DFT results

H elimination from Mo((CH3)3CN)2(N(CH3)2)2* to Mo(CH3C(CH2)(CH3)N)((CH3)3CN)(N(CH3)2)2* + H* on the Mo(321) slab precovered by 5.4 CH3 species per nm², surface cell area 1.67 nm²; optB88-vdW//rev-vdW-DF2 (remark: the same calculation in rev-vdW-DF2 missed its lab check on clean surfaces' barriers; the layer rearranges into a higher form than its reference, and a lower one may exist; the search may have missed a lower arrangement of the layer); transition-state energy referenced to the vapour-phase reactant: -1.16 eV; transition-state energy relative to that on the clean surface, both referenced to the gas phase: 2.89 eV